the reactant complex of the gas-phase protolysis ScBr3 + HCOOH → Sc(HCOO)Br2 + HBr, singlet | ωB97X-D3(BJ) | r(H–Br) for the bond made in the reaction 2.21 Å | H–Br Mayer BO (bond made in the reaction) 0.17
transition state of the gas-phase reaction MoO2Br2 + Si(OH)(OSiH3)3 → MoO2(OSi(OSiH3)3)Br + HBr, singlet path; second reactant: a molecular model of a lone silanol; surface modeled: silica | ωB97X-D3(BJ) | distance between the H and Br atoms of the bond being made 1.55 Å | Mayer bond order of the forming H-Br bond 0.70